Computed values

r2SCAN+rVV10 on rev-vdW-DF2 geometries predicts that an ordered monolayer of the carboxylic acid C19H38O2 (R-COOH → RCOO* + H*, R = octadecyl, H* on a surface anion) on uncoated rutile-phase TiO2(110) (molecular coverage 2.61 nm⁻², 1 per periodic cell) (remark: this kind of calculation missed its lab check; sensitive to the slab's thickness; such changes were mostly too negative) has a work function change upon coating (vacuum level shift, no band bending) of -1.47 eV.
optB88-vdW on rev-vdW-DF2 geometries gives an ordered monolayer of the phosphonic acid C4H11O3P (R-PO(OH)2 → RPO3H* + H*, R = butyl, H* on a surface anion) on uncoated rutile-phase SnO2(110) (molecular coverage 4.66 nm⁻², 2 per periodic cell) (remark: this kind of calculation missed its lab check; sensitive to the slab's thickness; such changes were mostly too negative; not every molecule is bonded to the surface; protons moved, so the layer isn't quite the equation's product) a work function change upon coating (vacuum level shift, no band bending) of -2.17 eV.